First-principles data

* Co2PBr (P-6m2, no. 187), (11-20) facet, thickness t = 4.8 Å: DFT-LDA net spin moment 0.31 Bohr magnetons per atom